Q: What does DFT (r2SCAN) give for a Zn atom (bonded to 4 O; 2.66 Å from the defect) at interstitial H (charge -1; as a hydroxyl; nearest metals Zn at 2.6 Å, Zn at 2.7 Å, Ga at 2.7 Å, In at 2.8 Å and Ga at 2.9 Å) in amorphous In-Ga-Zn oxide (In:Ga:Zn = 1:3:2) (remark: such values missed their lab check; a learned potential made the glass; metals trap two of the electrons, and in HSE06 such forms are almost never as stable as charge +1)?
A: The zinc-67 quadrupolar coupling C_Q is 19.7 MHz and the asymmetry parameter η of the electric field gradient tensor is 0.76.

Q: What does LAK on r2SCAN geometries give for a Zn atom (bonded to 4 O; 2.97 Å from the defect) at interstitial H (charge -1; as a hydroxyl; nearest metals Zn at 2.3 Å, Zn at 2.4 Å, Zn at 2.5 Å, In at 2.5 Å and Zn at 2.8 Å) in amorphous In-Ga-Zn oxide (In:Ga:Zn = 5:1:6) (remark: such values missed their lab check; a learned potential made the glass; it may ionize in a larger cell; metals trap two of the electrons, and in HSE06 such forms are almost never as stable as charge +1)?
A: The zinc-67 quadrupolar coupling C_Q is 20.3 MHz.

Q: What does DFT (r2SCAN) give for a Zn atom (bonded to 4 O; 3.48 Å from the defect) at an O vacancy holding one H (charge +1; as H on metal; the missing O was bonded to 4 Zn; nearest metals Zn at 1.9 Å, Zn at 1.9 Å, Zn at 2.4 Å, Zn at 3.1 Å and Zn at 3.2 Å) in amorphous In-Zn oxide (In:Zn = 1:2) (remark: such values missed their lab check; a learned potential made the glass)?
A: The zinc-67 quadrupolar coupling C_Q is -15.2 MHz and the asymmetry parameter η of the electric field gradient tensor is 0.73.

Q: What does DFT (r2SCAN) give for a Zn atom (bonded to 4 O at 1.93 to 2.02 Å) in amorphous Ga-Zn-O with Ga:Zn = 1:5 (defect-free, quenched sample 6) (remark: such values missed their lab check; a learned potential made the glass)?
A: The zinc-67 quadrupolar coupling C_Q is 29.7 MHz and the asymmetry parameter η of the electric field gradient tensor is 0.11.

Q: What does HSE06 on r2SCAN geometries give for a Zn atom (bonded to 3 O; to 4 O without the defect; 1.34 Å from the defect) at an O vacancy with one H 3.7 Å away (charge -1; as H on metal; the missing O was bonded to 4 Zn; the metals nearest to the vacant site are Zn at 1.3 Å, Zn at 1.7 Å, Zn at 1.7 Å, Zn at 2.8 Å and In at 3.3 Å) in amorphous In-Zn-O with In:Zn = 1:3 (remark: such values missed their lab check; a learned potential made the glass; it may ionize in a larger cell; metals trap two of the electrons, and in HSE06 such forms are almost never as stable as charge +1; includes a lasting rearrangement of the glass)?
A: The zinc-67 quadrupolar coupling C_Q is 31.6 MHz.

Q: What does LAK on r2SCAN geometries give for a Zn atom (with a share of the trapped electrons; neighbours O at 1.96, 1.99 and 2.08 Å; nearest metal In at 2.82 Å; 4.08 Å from the defect) at interstitial H (charge -1; as a hydroxyl; nearest metals Zn at 2.5 Å, In at 2.5 Å, Zn at 2.5 Å, In at 2.9 Å and Zn at 3.1 Å) in amorphous In-Zn-O with In:Zn = 2:1 (remark: such values missed their lab check; a learned potential made the glass; it may ionize in a larger cell; metals trap two of the electrons, and in HSE06 such forms are almost never as stable as charge +1)?
A: The zinc-67 quadrupolar coupling C_Q is -20.4 MHz and the asymmetry parameter η of the electric field gradient tensor is 0.33.

Task: estimate the LAK on r2SCAN geometries result for a Zn atom (bonded to 4 O; 2.56 Å from the defect) at an O vacancy (charge +2; the missing O was bonded to 1 Ga and 2 Zn; nearest metals Zn at 1.9 Å, Ga at 2.2 Å, Zn at 2.6 Å, Ga at 3.2 Å and Ga at 3.9 Å) in amorphous Ga-Zn-O with Ga:Zn = 1:2 (remark: such values missed their lab check; a learned potential made the glass; includes a lasting rearrangement of the glass).
Answer: zinc-67 quadrupolar coupling C_Q -29.0 MHz

Q: What does DFT (r2SCAN) give for a Zn atom (bonded to 4 O; 3.28 Å from the defect) at an O vacancy holding one H (charge +1; as H on metal; the missing O was bonded to 1 In and 3 Zn; nearest metals In at 1.8 Å, Zn at 2.1 Å, Zn at 2.3 Å, Zn at 3.1 Å and Zn at 3.3 Å) in amorphous In-Zn-O with In:Zn = 1:1 (remark: such values missed their lab check; a learned potential made the glass; includes a lasting rearrangement of the glass)?
A: The zinc-67 quadrupolar coupling C_Q is 17.4 MHz and the asymmetry parameter η of the electric field gradient tensor is 0.78.